First-principles data

Compound, Theory, VL shift on addition of the two-dimensional layer [eV]
single-layer WS2 supported on Zn(10-10), r2SCAN+rVV10, 0.125